Task: estimate the MACE-MPA-0 (machine-learned potential) result for Sb replacing Sn (SbSn) in Sr<sub>3</sub>Sn<sub>2</sub>O<sub>7</sub> (No. 63) (on 1 of 4 sublattice sites).
Answer: substitution energy E<sub>sub</sub> 0.7 eV

Q: What does r2SCAN+D3(BJ) give for B replacing C (BC) in SnSi<sub>2</sub>CGe<sub>2</sub> (No. 156) (on 1 of 4 sublattice sites) (remark: doubtful: it includes the strain energy of another functional's geometry)?
A: The substitution energy E<sub>sub</sub> is -0.6 eV.

Task: estimate the DFT (PBEsol) result for Te replacing As (TeAs) (site 2 of 3) in Ga<sub>5</sub>AlP<sub>3</sub>As<sub>3</sub> (No. 6) (on 1 of 6 sublattice sites) (remark: doubtful).
Answer: substitution energy E<sub>sub</sub> 1.1 eV

Q: What does PBE+D3 give for Cl substituting for Se in CdHg2SeTe2 (P3m1) (1 in 4) (remark: doubtful: it includes the strain energy of another functional's geometry)?
A: The substitution energy E<sub>sub</sub> is 0.0 eV.